LaYH6O6 in P-6 by WC -> calculated band gap 3.94 eV
orthorhombic GaAlNP in P2221 by PBEsol -> calculated band gap 0.00 eV